Within r2SCAN, HgIn$_2$SeTe$_3$ in P1 is found to have an electron effective mass of 0.11 m_e.

SnPtS$_4$ in P3m1 (1/1 superlattice) was studied in rev-vdW-DF2, where its electron effective mass equals 0.54 m_e.